Calculated properties

MACE-MPA-0 (machine-learned potential) gives Nb5SbO6 (space group I4/mmm) (remark: doubtful: the cell and its end members may not have kept one structure) an energy of mixing ΔE_mix (reference states: NbO and SbO, both in space group Pm-3m) of 55.53 meV/atom.